ZrCrSe4 (P2/m, #10) by r²SCAN+rVV10 → average distance from the Cr site to its 6 nearest neighbors 2.540 Å
Cr3Te2Se2 (C2/m, #12) by r²SCAN → average distance from the Cr site to its 6 nearest neighbors 2.690 Å
TaWCr2C4 (C2/m, #12) by GGA-PBEsol → average distance from the Cr site to its 6 nearest neighbors 2.079 Å